Cd₂SeTe(112̄0) slab in P3m1, #156, 11.3 Å slab | WC (remark: doubtful: it includes the strain energy of another functional's geometry) | surface energy γ: 0.23 J m-2
face-centered cubic platinum(110) slab, 6.9 Å slab | PBE (remark: doubtful: it includes the strain energy of another functional's geometry) | surface energy γ: 1.84 J m-2 [lab value: Pt (Fm-3m): mean surface energy = 2.28 J/m² (at the melting point)]
MoCrAl in I4mm, (110) surface, 10.8 Å film | MACE-MPA-0 (machine-learned potential) | surface energy γ: 2.07 J m-2
Mg₄ZnO₅(100) slab in C2/m, #12, 12.9 Å slab | MACE-MPA-0+D3(BJ) (machine-learned potential) | surface energy γ: 3.19 J m-2
Nb₂CN(100) slab in Imm2, #44, 8.9 Å slab | r2SCAN | surface energy γ: 2.84 J m-2
Cu₆Zn(112̄0) slab in R3̄m, #166, 6.4 Å slab | PBEsol | surface energy γ: 1.77 J m-2
GaAl₂N₃(112̄0) slab in P3̄m1, #164, 4.4 Å slab | r2SCAN | surface energy γ: 3.28 J m-2
4H-zinc monoselenide(101̄0) slab, 6.9 Å slab | PBEsol | surface energy γ: 0.46 J m-2 [lab value: ZnSe (F-43m): surface energy = 0.6 J/m² ((110) face, fracture energy, fracture experiments)]
InGaAlN₃(112̄0) slab in P3m1, #156, 9.8 Å slab | PET-OMAD-S+D3(BJ) (machine-learned potential) | surface energy γ: 1.98 J m-2
B2 WMo(110) slab in Pm3̄m, #221, 13.5 Å slab | PET-MAD-S 1.6 (machine-learned potential) | surface energy γ: 3.23 J m-2
Ge₃SSeTe(112̄0) slab in P3m1, #156, 9.9 Å slab | PET-OMAD-S (machine-learned potential) | surface energy γ: 0.41 J m-2
InB2P3 in Imm2, (100) surface, 3.4 Å film | PBEsol | surface energy γ: 0.79 J m-2
TiTaW2 in Cmm2, (010) surface, 4.6 Å film | EAM (force field) | surface energy γ: 2.07 J m-2
CdSb₂(100) slab in Pna2₁, #33, 5.7 Å slab | PET-OMAD-S (machine-learned potential) | surface energy γ: 0.25 J m-2
In2Ga2AlAs5 in Cm, (010) surface, 4.1 Å film | SCAN (remark: doubtful: it includes the strain energy of another functional's geometry) | surface energy γ: 0.54 J m-2
TiNbC₂(110) slab in P4/mmm, #123, 4.4 Å slab | r2SCAN | surface energy γ: 1.80 J m-2
PbCdSSe(112̄0) slab in R3m, #160, 6.0 Å slab | PBE (remark: doubtful: it includes the strain energy of another functional's geometry) | surface energy γ: 0.18 J m-2
CaB₆ (calcium boride) in Pm3̄m, #221, (110) surface, 8.8 Å slab | PET-MAD-S 1.6 (machine-learned potential) | surface energy γ: 3.44 J m-2
CdSe in Fm-3m, (110) surface, 9.9 Å film | PBE (remark: doubtful: it includes the strain energy of another functional's geometry) | surface energy γ: 0.45 J m-2
A7 elemental antimony(112̄0) slab, 4.4 Å slab | MACE-MPA-0 (machine-learned potential) | surface energy γ: 0.26 J m-2
Li2GeO3 in Cmc21, (110) surface, 9.5 Å film | rigid-ion Morse (force field) | surface energy γ: 0.86 J m-2
In₃Al₂AsSb₄(112̄0) slab in R3m, #160, 8.9 Å slab | r2SCAN (remark: doubtful: it includes the strain energy of another functional's geometry) | surface energy γ: 0.44 J m-2
fluorite-type cobalt disilicide(111) slab, 9.2 Å slab | PBE (remark: doubtful: it includes the strain energy of another functional's geometry) | surface energy γ: 1.54 J m-2
α-quartz silicon(IV) oxide(0001) slab in P3₂21, #154, 10.9 Å slab | MACE-MPA-0 (machine-learned potential) | surface energy γ: 2.20 J m-2 [lab value: SiO2 (quartz, P3121): mean surface energy = 0.78 J/m² (powder)]